{"compound": "CuGaTe2 (copper gallium ditelluride)", "space_group": "Pna21, No. 33", "system": "(210) slab", "method": "r2SCAN+rVV10", "remark": "may be polar", "surface energy γ [J/m2]": 0.5}
{"compound": "Sm3Ru4Ge13", "space_group": "Pm-3n", "system": "(211) surface", "method": "r2SCAN meta-GGA", "surface energy γ [J/m2]": 1.2}
{"compound": "B7O2N5F2", "space_group": "P21", "method": "r2SCAN+rVV10", "energy relative to competing phases [meV per atom]": 27}
{"compound": "RbGdIn7Ga3Te12", "space_group": "C2", "method": "r2SCAN+rVV10", "atomic volume [Å³ per atom]": 32}
{"compound": "CuAc3SiSe7", "space_group": "P63, No. 173", "method": "r2SCAN+rVV10", "ΔE_f [eV atom⁻¹]": -1.7}
{"compound": "Ti4HfN4", "space_group": "I4/m, No. 87", "system": "face: (0 0 1)", "method": "r2SCAN meta-GGA", "mean specific surface energy of the Wulff polyhedron [J/m2]": 1.60, "area fraction of the dominant facet family in the Wulff shape [%]": 66, "flatness of the Wulff polyhedron": 1.02, "elongation of the equilibrium crystal habit": 1, "Wulff shape sphericity Ψ": 0.81, "E_form (5 nm NP) [eV atom⁻¹]": -1.601}
{"compound": "ordered Cs0.5K0.5LaThTiO6", "space_group": "Pmma, No. 51", "method": "r2SCAN meta-GGA", "energy relative to competing phases [meV per atom]": 44}
{"compound": "PaAlBr6Cl2", "space_group": "C2, No. 5", "method": "HSE06 hybrid DFT", "theoretical minimum direct energy gap [eV]": 3.28}